HSE06 hybrid DFT predicts that O_N in tetragonal Ca2RhPdN (#123) (1/6 substitution) (remark: doubtful: it includes the strain energy of another functional's geometry) has an energy of substitution of -2.43 eV.
SevenNet-l3i5+D3(BJ) (machine-learned potential) gives Sn_Ge (9-fold site) in triclinic Ta4Pt5Ge5 (#1) (1/10 substitution) an energy of substitution of 0.27 eV.
r2SCAN+SOC gives a neutral W vacancy in W2N (P63/mmc) (24-atom cell, W-rich) (remark: doubtful: it includes the strain energy of another functional's geometry) an E_form of 2.13 eV.
r2SCAN meta-GGA predicts that trigonal ordered Hg0.25Zn0.75Se (#156) has a volume of 24.3 Å³ per atom.
vdW-DF2 gives a (11-20)-oriented rhombohedral LaAuO surface (#166) (t_film = 6.1 Å) an ionization potential (IP) of 3.72 eV.
HSE06 hybrid DFT predicts that a (010)-oriented monoclinic ordered Cd0.75Zn0.25S0.75Se0.25 surface (#8) (t_film = 10.2 Å) has a calculated band gap of 2.70 eV.
vdW-DF-cx predicts that a (001) surface slab of Y3Cu2Zn4 (about 8 Å thick, orientation given in the ordered crystal's axes, with lanthanum in place of the outermost yttrium) has a WF of 2.40 eV.
DFT (PBEsol) gives W_Ta (site 3 of 3) in trigonal ordered Ta1.5Nb2.5C3Si (#156) (11.1% W doping) (remark: doubtful) a density of electronic states g(E) within roughly 0.4 eV on either side of the Fermi level of 0.407 states/eV per atom.